Simulation summary

formula & space group & theory & remark & E_f [eV/atom] \\
\hline
BiSe2 & No. 166 & r2SCAN+D3(BJ) & - & -0.16 \\
Z-phase TaCrN & P4/nmm & r2SCAN & - & -0.82 \\
Ag3Ni & No. 194 & RPA@r2SCAN & - & 0.18 \\
C12H14Cl2P2O8 & P-1 & r2SCAN+D3(BJ) & - & -0.08 \\
TaRuAgAl & F-43m & MACE-MPA-0 (machine-learned potential) & - & -0.10 \\
C4H9PO4Te & No. 7 & MACE-MPA-0+D3(BJ) (machine-learned potential) & - & -0.54 \\
Ni2AuSn2 & P3m1 & PBEsol & - & -0.26 \\
BaTiS3 & P3m1 & PBEsol & - & -1.42 \\
As2PtSrZn & No. 119 & MS-B86bl & doubtful: it includes the strain energy of another functional's geometry & -0.62 \\
Ca2Ag2CuNi7 & Pm & MACE-MPA-0 (machine-learned potential) & - & -0.08 \\
CrTiV4 & No. 216 & HSE06 & - & 0.34 \\
CdClI & No. 12 & HSE06+D3(BJ) & doubtful: it includes the strain energy of another functional's geometry & -1.12 \\
Ta2MoSi2C5 & P3m1 & SCAN+rVV10 & doubtful: it includes the strain energy of another functional's geometry & 0.11 \\
Mg3S4Se2Zn3 & No. 156 & r2SCAN & - & -1.24 \\
Nb4TiSe8Te2 & P3m1 & PET-MAD-S 1.6 (machine-learned potential) & doubtful: it includes the strain energy of another functional's geometry & -0.93 \\
AlHPRb & No. 186 & LDA & - & -0.54 \\
Al4AsB2N4P & No. 8 & HSE06 & doubtful: it includes the strain energy of another functional's geometry & -0.85 \\
Al2CoCuRu2Ti2 & No. 82 & MACE-MPA-0 (machine-learned potential) & - & -0.62 \\
double perovskite GeLa2MgO6 & - & MACE-MPA-0 (machine-learned potential) & - & -3.00 \\
Ni3S4Zn & No. 215 & OFR2 & - & -0.32 \\
Co2Pb3 & No. 164 & r2SCAN & - & 0.48 \\
C2H6Zn & No. 14 & r2SCAN & doubtful: it includes the strain energy of another functional's geometry & -0.09 \\
Ba3O10SrTi4 & No. 139 & r2SCAN & - & -3.14 \\
CdHgMg4Te6 & No. 1 & PBEsol & - & -0.63 \\
IrMnO4 & No. 10 & LDA & doubtful: it includes the strain energy of another functional's geometry & -1.35 \\
Ta2NbVO10 & Cm & SCAN & doubtful: it includes the strain energy of another functional's geometry & -2.80 \\
Au6NbNi & No. 123 & r2SCAN & - & 0.14 \\
CaZn & No. 221 & optB88-vdW & - & -0.27 \\
Sc4Pd5In & P4/mmm & HSE06 & - & -1.00 \\
AlNbO6Pb2 & No. 38 & PBEsol & - & -2.25 \\
AlAuLa & No. 187 & optB88-vdW & - & -0.74 \\
Co2FeGa3 & No. 123 & HSE06 & doubtful: the cell isn't fully relaxed & -0.08 \\